Calculated properties

compound & space group & functional & result & experimental value \\
\hline
ZnS & P3m1 & r2SCAN & hole mass (in the ab plane) 0.97 m_e; hole mass (along c) 1.6 m_e & ZnS (phase not stated): hole mass = 1.4 m_e (along c); ZnS (wurtzite, P63mc): hole mass = 0.51 m_e (in the basal plane) \\
La$_4$CO$_2$S & P2/m & r2SCAN & permittivity at 633 nm (ε1) -0.20; permittivity at 633 nm (ε2) 4.2 & - \\
ordered Cs$_{0.4}$Na$_{0.6}$Br & C2/m & r2SCAN+rVV10 & nearest neighbours (Na–Br) 2.85 Å; nearest neighbours (Cs–Br) 3.53 Å & - \\
CsRb2Mo3F12 & R-3m & r2SCAN+U & mean Bader basin volume (Cs) 32.1 Å³; mean Bader basin volume (Rb) 30.8 Å³; mean Bader basin volume (Mo) 13.0 Å³; mean Bader basin volume (F) 16.6 Å³ & - \\